First-principles data

| compound | space group | method | remark | result | measured |
|---|---|---|---|---|---|
| P21/m ZrS3(001) on Fd-3m Ge(110), fit 2 | - | r2SCAN+rVV10 with HSE06 band edges | - | valence-band offset (film minus the substrate) -1.12 eV; conduction-band offset (film minus the substrate) 0.179 eV | - |
| PbO on Cu2WS4 | - | r2SCAN+rVV10 | - | binding energy Eb 11.6 meV/Å²; d_int 3.42 Å; interface dipole potential step -0.291 eV | - |
| WSe2/GaS heterobilayer | - | HSE06 with r2SCAN's spin-orbit shift | - | calculated band gap of the bottom layer 3.30 eV; calculated band gap of the top layer 1.72 eV | - |
| Sc5O2 | C2/m | DFT-PBEsol | - | volume per atom 16.5 Å3/atom | - |
| Mg/CdTe(110) | - | r2SCAN with HSE06 band edges | this method failed a lab check: a barrier's change between two contacts on one III–V crystal; this method failed a lab check: a barrier's change between two nitrides or other such compounds on Si or Ge | electron injection barrier -0.228 eV; hole injection barrier 1.47 eV | Mg on CdTe: Schottky barrier for electrons 0.4 eV (low-resistivity n-type) |
| P4/nmm Ta2Se(001) on I4/mmm Ba2ZrO4(001) | - | r2SCAN+rVV10 with HSE06 band edges | this method failed a lab check: a barrier's change between two metals on one substrate | electron injection barrier 3.04 eV; hole injection barrier 1.57 eV | - |
| orthorhombic Ga(111)/hexagonal AgAlO2(10-10) | - | r2SCAN+rVV10 | - | shortest interfacial contact distance 1.90 Å; interfacial dipole energy 0.0477 eV | - |
| Ga/CdSe(000-1) | - | r2SCAN with HSE06 band edges | this method failed a lab check: a barrier's change between two contacts on one III–V crystal; this method failed a lab check: a barrier's change between two nitrides or other such compounds on Si or Ge | electron injection barrier -0.216 eV; hole injection barrier 1.63 eV | - |
| hexagonal Mg(0001)/cubic CaF2(111) | - | r2SCAN+rVV10 | this method failed a lab check: work of separation | work of separation W_sep 0.296 J/m2 | - |
| orthorhombic P(010)/trigonal Rb2PtC2(10-10) | - | r2SCAN+rVV10 | - | work of separation W_sep 0.374 J/m2; shortest interfacial contact distance 3.45 Å; interfacial dipole energy 2.57 eV | - |
| tetragonal K2MgH4(001)/cubic InP(100), coincidence cell 2 | - | r2SCAN+rVV10 | - | shortest interfacial contact distance 1.43 Å; interfacial dipole energy -4.43 eV | - |
| cubic Cr(100)/cubic SrZrO3(100) | - | r2SCAN+rVV10 | - | shortest interfacial contact distance 2.08 Å; interfacial dipole energy 2.23 eV | - |